Calculations on In2Ga5AlN8 (space group P3m1) (-0.8% biaxial strain in the (0001) plane) with PET-OMAD-S (machine-learned potential) yield a strain energy of 1.696 meV/atom and a mean in-plane normal stress in the tension-positive convention of -2.814 GPa. With optB88-vdW, we obtain for PbSiP2 (space group R3m) (+0.8% isotropic strain within the (0001) plane) a strain energy of 1.239 meV/atom and a mean in-plane normal stress in the tension-positive convention of 0.893 GPa. Calculations on Mo2N (space group R-3m) (applied [0001]–[1-100] shear of +2.25%) with PET-OMAD-S (machine-learned potential) yield a strain energy of 3.565 meV/atom and a tangential stress of 4.285 GPa. Calculations on AlGa4InSb6 (space group Cm) (+3% isotropic strain within the (001) plane) with LDA yield a strain energy of 14.75 meV/atom and a mean in-plane normal stress in the tension-positive convention of 2.668 GPa.